With PET-OMat-S (machine-learned potential), we obtain for a neutral vacant cobalt site in V4Fe3Co [P4/mmm] (32-atom cell, from the pure elements) an E_f of 1.6 eV.